* an O dangling bond (backed by one Al) with Cl in place of the O near the interface of amorphous Al2O3 on monolayer WSe2, 1.2 Å into the amorphous Al2O3 from interface 2: HISS (remark: one site in one model; the defect moves or rebonds away from this site; includes a wider rearrangement of the stack; not checked against measurements) passivation reaction energy (negative if exothermic) exchanging atoms with Cl2 molecules and O2 molecules (Fermi level at mid-gap of monolayer WSe2) 1.30 eV